Calculated properties

| Formula | Space group | Case | Theory | Remark | Result |
|---|---|---|---|---|---|
| lithium hexafluoroplatinate(IV) (Li2PtF6) | P4_2/mnm, #136 | (001) surface, t_film = 9.2 Å | DFT (LDA) | - | ionization energy 6.9 eV |
| frohbergite (iron ditelluride) | - | (010) surface, t_film = 18.8 Å | DFT (LDA) | doubtful | work function 5.0 eV |